DFT results

1. ScIn2GaN4 (Cmmm): PBE longest distance from N to its first shell of neighbours 2.403 Å
2. ordered W0.6Mo0.4N (Cm, No. 8), +0.5% equibiaxial strain in (100): r2SCAN longest distance from N to its first shell of neighbours 2.283 Å, strain normal to the (100) plane -0.437 %
3. YSc4InN6 (Cm), -4.5% uniaxial strain along [010]: r2SCAN longest distance from N to its first shell of neighbours 2.521 Å, mean transverse strain 1.265 %
4. TiZr6HfN8 (P2/m, No. 10), -1.5% strain applied along the [010] axis: r2SCAN longest distance from N to its first shell of neighbours 2.328 Å, mean transverse strain 0.395 %